Computed values

| Crystal | Case | Method | Remark | Result |
|---|---|---|---|---|
| amorphous SiO2 with 4.1 F per nm² | reaction F* + Hf(MeCp)2Me(OMe) → OMe* + Hf(MeCp)2MeF (Hf(MeCp)2Me(OMe) = methoxo(methyl)bis(methylcyclopentadienyl)hafnium), 1.45 nm² cell | rev-vdW-DF2//r²SCAN+rVV10 | r2SCAN+rVV10 missed its lab check on barriers; a higher saddle may lie on the way; an unconfirmed saddle; one patch of a glass that a learned potential made; the slab has a lower form | ETS relative to the separated reactants -0.02 eV |
| a-HfO2 slab with 6.7 surface OH per nm² | reaction [C3H3N2]H* + Hf(NMe2)4 → [C3H3N2]Hf(NMe2)3* + HNMe2 (Hf(NMe2)4 = tetrakis(dimethylamido)hafnium) at a full inhibitor layer of imidazole (bound by imidazole + OH* → C3H3N2* + H2O; 3.3 per nm²), slab cell with a surface area of 1.19 nm² | rev-vdW-DF2//r²SCAN+rVV10 | not checked against measurements; one patch of a glass that a learned potential made | ETS relative to the separated reactants -0.80 eV; final-state energy with products adsorbed, relative to reactants at infinite separation -1.50 eV; ΔE, separated reactants → separated products -1.03 eV |
| clean Ru(0001) surface | reaction HfCp2Me2 → C12H15Hf* + H* (by C-H scission; HfCp2Me2 = bis(cyclopentadienyl)dimethylhafnium) at a full inhibitor layer of 3-hexyne (bound by hexyne → C6H9* + ½ H2; 3.2 per nm²), slab cell with a surface area of 1.57 nm² | rev-vdW-DF2//r²SCAN+rVV10 | not checked against measurements; the inhibitors move aside, over an unknown barrier | ETS relative to the separated reactants 2.34 eV; Ea from the adsorbed state 2.92 eV; TS energy on the inhibited surface relative to that on the uninhibited surface, each at its best site 3.37 eV; final-state energy with products adsorbed, relative to reactants at infinite separation 1.44 eV |
| TiN (100), bare | reaction NiCp2 → Ni(C5H5)* + C5H5* (NiCp2 = bis(cyclopentadienyl)nickel), slab cell with a surface area of 1.16 nm² | RPBE//r²SCAN+rVV10 | r2SCAN+rVV10 missed its lab check on barriers; from a constrained structure, not a true saddle | ETS relative to the separated reactants 0.34 eV |
| clean Cu(100) surface | reaction Hf(NMe2)4 → Hf(NMe2)3* + NMe2* (Hf(NMe2)4 = tetrakis(dimethylamido)hafnium) at a full inhibitor layer of butanethiol (bound by BuSH → C4H9S* + ½ H2; 5.9 per nm²), slab cell with a surface area of 1.01 nm² | r²SCAN+rVV10 | not checked against measurements; a surface atom is drawn up, over an unknown barrier; from a constrained structure, not a true saddle; its electronic state is in doubt | ETS relative to the separated reactants 3.46 eV; Ea from the adsorbed state 4.17 eV |
| clean W(110) surface | reaction Mo(NMe2)4 → Mo(NMe2)3* + NMe2* (Mo(NMe2)4 = tetrakis(dimethylamido)molybdenum) at a full inhibitor layer of butanethiol (bound by BuSH → C4H9S* + ½ H2; 6.1 per nm²), less one molecule per cell,, slab cell with a surface area of 1.48 nm² | r²SCAN+rVV10 | not checked against measurements; from a constrained structure, not a true saddle; its electronic state is in doubt; the reference layer relaxed to a lower form | ETS relative to the separated reactants 6.46 eV; Ea from the adsorbed state 7.04 eV; TS energy on the inhibited surface relative to that on the uninhibited surface, each at its best site 11.27 eV |